DFT results

densified amorphous SiO2, one Cl2 molecule, at one cell's bottleneck, in a ring of 8 Si and 8 O atoms, centred 2.12 Å from the nearest atom of the undisturbed glass, closest contact Cl to O 2.65 Å, at the transition state
functional: r²SCAN+rVV10
remark: the glass is a bond-switching model; for the intact gas, which may also react with the glass; a lower path may be missing
total Bader charge of the molecule: -0.01 e
molecular bond distance d_mol: 1.954 Å
displacement of the most displaced atom of the amorphous host: 0.93 Å
ΔE_strain of the amorphous host: 2.20 eV